First-principles data

With r2SCAN molecular dynamics, we obtain for the recoil ejection of F from the surface of Si(100)-(2×1):Cl surface (one Cl per dimer atom) after substitution of F for Cl at 6.8 sites/nm² (primary knock-on atom F in the topmost position, 1 F–Si bond to the slab, directed along the normal toward vacuum, 1.18 nm² cell, 0 K) (remark: this method missed its lab check on differences between elements' cohesive energies; from the kinematics of one elastic head-on hit from behind, so not a sputtering threshold) a min. He ion impact energy for threshold recoil of 11.8 eV, a min. Ne ion impact energy for threshold recoil of 6.79 eV, a min. Ar ion impact energy for threshold recoil of 7.77 eV, a min. Kr ion impact energy for threshold recoil of 11.3 eV, a min. Xe ion impact energy for threshold recoil of 15.4 eV and a threshold electron energy for knock-on ejection of 55.7 keV.